Simulation summary

Formula	Symmetry	measured	Functional	Result
RbCu4Te3	P4/mmm	-	r²SCAN	density of states N(E) averaged over approximately E_F ± 0.2 eV 0.324 states/eV per atom
ordered ZnS0.5Te0.5	P3m1, no. 156	ZnS0.5Te0.5 (alloy): band gap = 2.36 eV	HSEsol	calculated electronic band gap 1.18 eV